Calculated properties

[ωB97M-V/SMD//B3LYP-D4] second transition state in the aqueous cleavage of the Si-B bond of Si(OH)3-BH3⁻ (a cluster model of boron-doped silicon) by F⁻, 3 further explicit waters, etchant at 1 mol/L, dissociative path; at this point: 3 H transfers (remark: continuum solvation is poor at so high a charge): WBI(Si–B_leaving) = 0.20, IAO partial charge of the central Si = 1.88 e, leaving-boron IAO charge = -0.34 e